We ran DFT-PBEsol on polar orthorhombic (Pca21) HfO2 with V on 12.5% of the cation sites and N on 6.25% of the anion sites (stress-free, one quasi-random Hf28V4O60N4 cell, lowest unconstrained path found for polarization reversal in 32 formula units) (remark: not checked against measurements) and found that its switching barrier is 54.2 meV per formula unit.

When the band of the rock of CH2 bonded to C and N (mixed with the rock of CH3 bonded to C; rock of CH3 bonded to N; the higher in wavenumber of 2 such; one mode per cell) at the reacting site after the step N-H* + Hf(NEtMe)4 → N-Hf(NEtMe)3* + HNEtMe on α-cristobalite SiO2(101) with a surface NH2 density of 4.9 nm⁻² (slab model with a cell area of 1.6 nm²) is calculated with rev-vdW-DF2 (remark: not checked against measurements; one of several forms of this termination; the product may have lower forms), the infrared intensity (per cell, field normal to the surface) is 1.5 km/mol.